According to SG4, Y3Ga (Cmmm) has a density of states within about 0.4 eV of the Fermi level of 1.131 states/eV per atom.
According to DFT (LDA), InSb2 (P6/mmm) has a density of states within about 0.4 eV of the Fermi level of 0.530 states/eV per atom.
At the DFT-PBEsol level, PtCu₆Zn (P4/mmm, No. 123) shows a density of states within about 0.4 eV of the Fermi level of 0.294 states/eV per atom.
At the DFT-PBEsol level, Sr₂PtZn₇ (P4̄m2, No. 115) shows a density of states within about 0.4 eV of the Fermi level of 0.457 states/eV per atom.
According to MS1, Zn substituting for Ga in InGaSn2 (P4/mmm) (1 in 8) (remark: doubtful: the cells may differ in a second way, such as a distortion that only some of them made, so their differences needn't come from the stated change) has a density of states within about 0.4 eV of the Fermi level of 0.460 states/eV per atom.
According to SOGGA, MgLi₃ (Pm3̄m, No. 221) has a density of states within about 0.4 eV of the Fermi level of 0.431 states/eV per atom.
According to MGGAC, P substituting for Se in Np3Se4 (I-43d) (12.5% P) has a density of states within about 0.4 eV of the Fermi level of 0.384 states/eV per atom, a spin polarisation near the Fermi level of 44.95 %, a net spin moment of the cell of 24.88 μB and a largest spin moment on one atom of 3.992 μB.
According to optB88-vdW, a neutral interstitial carbon atom (Cᵢ) in Ag₂Cu₃Al₂ (R3m, No. 160) (28-atom supercell) has a density of states within about 0.4 eV of the Fermi level of 0.302 states/eV per atom.
According to DFT-HSE06, scandium substituting for titanium (ScTi) in 1T-TiSe₂ (1 out of 9) has a density of states within about 0.4 eV of the Fermi level of 0.130 states/eV per atom.
At the DFT-r2SCAN level, antimony substituting for nickel (SbNi) in L12 Ni₃Ge (1 out of 24) (remark: doubtful: the average over energy may be far from the value at the Fermi level itself, and can even change the other way) shows a density of states within about 0.4 eV of the Fermi level of 0.616 states/eV per atom.
At the DFT-r2SCAN level, germanium substituting for antimony (GeSb) (next to 3 Pt) in Ba₂PtCuSb₂ (P6̄m2, No. 187) (1 out of 8) shows a density of states within about 0.4 eV of the Fermi level of 0.345 states/eV per atom.
According to DFT-r2SCAN, a neutral missing yttrium atom (VY) in SrCa₂YPt (P4/mmm, No. 123) (30-atom supercell) has a density of states within about 0.4 eV of the Fermi level of 0.820 states/eV per atom.
At the DFT-HSE06 level, iron substituting for cobalt (FeCo) in YCo₂Si₂ (I4/mmm, No. 139) (x_Fe = 10%) shows a density of states within about 0.4 eV of the Fermi level of 0.248 states/eV per atom.
According to DFT-HSE06, Ca substituting for Ga in B2 CoGa (Pm-3m) (12.5% Ca) has a density of states within about 0.4 eV of the Fermi level of 0.189 states/eV per atom.
At the mTASK level, titanium substituting for chromium (TiCr) in CrRh₃ (Pm3̄m, No. 221) (1 out of 8) shows a density of states within about 0.4 eV of the Fermi level of 0.924 states/eV per atom, a spin polarisation near the Fermi level of 27.17 %, a net spin moment of the cell of 15.25 μB and a largest spin moment on one atom of 3.452 μB.
At the DFT-r2SCAN level, NiCu₇Zn₄ (P1̄, No. 2) shows a density of states within about 0.4 eV of the Fermi level of 0.322 states/eV per atom.